{"compound": "TiSi2(001) (Strukturbericht C54, clean surface)", "system": "surface Ti atom (bonded to 8 Si, and to F of the adsorbate; 0.1 Å above the adsorbate-free surface's top heavy atom; one of 3 alike) beside reacted SF6 (split into F3S (on Si) and 3 × F (on Ti)), θ = 0.64 nm⁻²", "method": "r2SCAN+rVV10", "remark": "the thin slab distorts; the surface is metastable, as it has a lower form; other products may be lower", "shortest Ti–Si bond length [angstrom]": 2.65, "longest Ti–Si bond length [angstrom]": 2.92, "substrate–adsorbate bond distance d(Ti–F) [angstrom]": 1.81}
{"compound": "a-Ta2O5 with an OH site density of 4.7 sites/nm²", "system": "HfCl4 adsorbed, 1.27 nm² periodic slab model", "method": "transition-state theory on HSE06-D3(BJ)//r2SCAN+rVV10", "remark": "not checked against measurements; one patch of a glass that a learned potential made; the slab has a lower form", "activation energy for molecular desorption from the Arrhenius equation at 250 °C [eV]": 2.22, "log10 of the rate coefficient for molecular desorption in s⁻¹ at 150 °C": -8.6, "log10 of the rate coefficient for molecular desorption in s⁻¹ at 250 °C": -3.5, "log10 of the rate coefficient for molecular desorption in s⁻¹ at 350 °C": -0.1, "log10 of the rate coefficient for molecular desorption in s⁻¹ at 450 °C": 2.4}